neutral loss of SiH₃O on electron ionization of gaseous BCl₂(OSiH₃) (products: BCl₂⁺ + SiH₃O + 2 e⁻) | CCSD(T)//ωB97X-D3(BJ) (remark: not checked against measurements) | reaction threshold energy from thermochemistry at 0 K 13.80 eV
gas-phase ion-pair formation e⁻ + SiH(vinyl) → SiH⁺ + C2H3⁻ + e⁻ | r²SCAN-D4//ωB97X-D3(BJ) (remark: not checked against measurements) | reaction threshold energy from thermochemistry at 0 K 11.12 eV